First-principles data

Compound, Method, Remark, Formation energy [eV per atom], experiment
rh-In₂O₃, DFT-LDA, doubtful: it includes the strain energy of another functional's geometry, -1.80, "formation enthalpy = -925.92 kJ/mol, or -1.9193 eV/atom (α, 298 K)"